Q: What does r2SCAN+U with independent particles and r2SCAN+U's gap, at long wavelengths give for Tl₂Cu₃(SeO₃)₆ in P1̄?
A: The static birefringence Δn (IPA) is 0.157 and the n(0) (IPA) is 2.10.

Q: What does r2SCAN+rVV10 with independent particles and HSE06's gap, at long wavelengths give for Ag₂HgSiTe₄ in I4̄2m?
A: The static birefringence Δn (IPA) is 0.060 and the n(0) (IPA) is 3.28.

Q: What does r2SCAN with independent particles and HSE06's gap, at long wavelengths give for Bi3AsTe6 in R3m?
A: The static birefringence Δn (IPA) is 0.464 and the n(0) (IPA) is 4.94.

Q: What does r2SCAN+rVV10 with independent particles and HSE06's gap, at long wavelengths give for Rb2LiNbS4 in Fddd?
A: The static birefringence Δn (IPA) is 0.070 and the n(0) (IPA) is 2.06.

Task: estimate the r2SCAN+D4 with independent particles and HSE06's gap, at long wavelengths result for SbSiTe3 in R-3.
Answer: static birefringence Δn (IPA) 0.441 and n(0) (IPA) 3.99

Task: estimate the r2SCAN with independent particles and HSE06's gap, at long wavelengths result for Ba₃W₂O₉ in R3̄c.
Answer: static birefringence Δn (IPA) 0.102 and n(0) (IPA) 2.02

Task: estimate the r2SCAN+rVV10 with independent particles and HSE06's gap, at long wavelengths result for Zr₃O₃N₂ in Cmcm.
Answer: static birefringence Δn (IPA) 0.155 and n(0) (IPA) 2.26

Measurements on Zn2SiO4 (R-3) find a size of the birefringence of 0.03 (willemite, at 589 nm) and a refractive index of 1.691 (willemite, at 589 nm).
Task: estimate the r2SCAN with independent particles and HSE06's gap, at long wavelengths result for Zn₂SiO₄ in R3̄.
Answer: static birefringence Δn (IPA) 0.019 and n(0) (IPA) 1.67